Computed values

compound	case	theory	remark	ΔE_rxn of O vacancy filling (½N2 reference, charge 0 → -1, EF = EC, negative when favored) [eV]	ΔE_rxn of O vacancy filling (½N2 reference, charge +2 → -1, EF = EC, negative when favored) [eV]
substitutional nitrogen impurity (N_O) in amorphous InGaZnO4	at an O site originally bonded to Ga at 1.83 Å, Ga at 1.85 Å, Zn at 1.96 Å	HISS	a learned potential made the glass; not checked against measurements, and a related check on crystals missed; one site in one model	-0.52	-1.12